Calculated properties

## the second transition state in the aqueous cleavage of the Si-O bond of SiF2-O in the ring SiF2O(SiH2O) (a cluster model of strained SiO2) by H3PO4, 3 further explicit waters, etchant at 1 mol/L, associative path; at this point: 2 H transfers
ωB97M-V/SMD//B3LYP-D4 results
WBI of the Si–O bond to the leaving group: 0.58
charge of the central Si in Knizia's intrinsic atomic orbital scheme: 1.97 e
IAO atomic charge on the departing O atom: -1.06 e